Sr4Pt3Au [Pmm2]
functional: r2SCAN
unscreened Drude plasma frequency ħω_p: 3.34 eV
smallest principal Drude plasma energy ħω_p: 2.42 eV
energy of the lowest plasmon mode: 6.89 eV
fraction of incident sunlight absorbed by an opaque specimen: 56 %
T_vis of a 10 nm film: 32 %
bandwidth of hyperbolic dispersion: 0.00 eV

orthorhombic ScZrRu [Cmcm, #63]
functional: r2SCAN
real part of the dielectric constant at a wavelength of 633 nm: 1.3
ε_2 at 633 nm: 25